Calculated properties

indium phosphide (InP), Mg_In by DD-RSH-CAM => nearest-neighbour distance dNN of Mg (neighbour: P), charge -1 2.50 Å, magnesium displacement from the lattice site in the -1 charge state 0.05 Å
zinc-blende GaP in F-43m, interstitial Mg by HSE06 => nearest-neighbour distance dNN of Mg (neighbour: P), charge +2 2.41 Å, nearest-neighbour distance dNN of Mg (neighbour: P), charge 0 2.39 Å